Calculated properties

HSE06, on the structure from r²SCAN+rVV10 run on Ba2Bi2O5 (barium bismuth oxide) (#14) finished: HSE06 electronic dielectric constant = 4.64
r²SCAN+U, with HSE06's ε∞ run on Li4Mo3O8 (lithium molybdenum oxide) (#5) finished: static dielectric constant ε0 = 24.3
HSE06, on the structure from r²SCAN+U run on CrP2O7 (#4) finished: high-frequency dielectric constant = 3.63
r²SCAN run on TlGeF3 (#1) finished: volume per atom = 20.7 Å³/atom
r²SCAN, of the electrons alone, at long wavelengths run on SrCa3Mg4Si8O24 (P2) finished: Δn = 0.036, RI = 1.693
DD-r²SCANH with spin-orbit coupling run on TlIBr2 (#166) finished: DD-r²SCANH Eg(min. direct) − Eg(fundamental) = 0.49 eV
HSE06 run on ZnInAsS (#160) finished: calculated lowest direct bandgap = 0.90 eV
r²SCAN run on Hf3ZrO (P-1), (-111) surface finished: surface energy γ = 2.07 J/m^2